We ran HSE on Ac3BiO7 [Cmcm] (temperature: 300) and found that its c-axis κ_l at T = 300 K obtained by solving the BTE at the HSE06 level is 3.00 W/mK.